Calculated properties

Formula  Case  Functional  Remark  Bulk energy of the parent phase with respect to monoclinic P21/c bulk [meV per cation]
freestanding (011)-oriented Hf$_{0.5}$Zr$_{0.5}$O$_2$ thin film 7 cation layers thick, cut from the ferroelectric orthorhombic Pca2_1 phase  polar axis: c, ordering: alternate Hf and Zr planes, adsorbates: none  r2SCAN on r2SCAN+rVV10 geometries  not checked against measurements  54.6
T-phase (P42/nmc) HfO$_2$ (112) film with 8 layers of metal ions and vacuum on both sides  both surfaces with 3 × (2 F in place of one O) per 36 Å² cell each, indexed to a 3.6 Å × 3.6 Å × 5.2 Å cell  one-shot HSE06 on r2SCAN+rVV10 orbitals and geometries  not checked against measurements  155.5
T-phase (P42/nmc) ZrO$_2$ (101) film with 2 layers of metal ions and vacuum on both sides  both surfaces with 4 × (2 F in place of one O) per 45 Å² cell each, indexed to a 3.6 Å × 3.6 Å × 5.2 Å cell  LDA on r2SCAN+rVV10 geometries  not checked against measurements  54.7